DFT results

r²SCAN+D3(BJ) predicts that a neutral H interstitial in TaPtTe5 [Cmcm] (42-atom cell) has a largest shift of a host atom of 0.099 Å.
DFT-PBEsol predicts that a neutral Sc interstitial in Sc4SbTe3 [I4/mmm] (32-atom cell) has a largest shift of a host atom of 0.523 Å.